Simulation summary

Within HSE06, Ru2BiO6 (space group P-31m) is found to have a computed Eg^dir of 0.68 eV. MnIrPt (space group P4mm) was studied in r²SCAN, where its magnetic moment equals 0.00 Bohr magnetons per atom. The (10-10) facet of Zr5CSb3 (space group P63/mcm) was studied in r²SCAN, where its WF equals 4.16 eV. Within r²SCAN, HfGaScO5 (space group C2/m) is found to have a volume of 14.0 Å3/atom. Within HSE06, Mn4BaF12 (space group P4/mmm) is found to have a computed VBM–CBM gap of 0.00 eV. VGaO4 (space group I-4) was studied in r²SCAN (remark: the magnetic order is undecided), where its magnetic moment equals 0.00 Bohr magnetons per atom. Al4Fe2Zn3Te12 (space group I-42m) was studied in r2SCAN+rVV10, where its K0 equals 37 GPa. Within r²SCAN, the (110) facet of IrScTe (space group F-43m) is found to have a WF of 3.65 eV. The (111) facet of cubic SrF2 (space group Fm-3m) was studied in r²SCAN, where its ionization potential (IP) equals 8.11 eV. Measurements on SrF2 (Fm-3m) find an ionisation energy of 10.96 eV (printed as work function, Fermi energy plus half the gap). Nb2N3 (space group Immm) was studied in r²SCAN, where its magnetic moment equals 0.00 Bohr magnetons per atom. Within r²SCAN, Ba6Si (space group Pbcm) is found to have a ρ of 3.60 g/cm3, a cohesion energy of 2.58 eV per atom and a total density of states (TDOS) at EF of 0.83 per eV per atom. The (11-20) facet of AlCdSbSe (space group R3m) was studied in r2SCAN+rVV10, where its surface energy γ equals 0.58 J/m^2.